[PBE+D3(BJ)] SrCa₂F₆ (space group No. 71) (remark: doubtful: it includes the strain energy of another functional's geometry): formation enthalpy = -4.0 eV atom⁻¹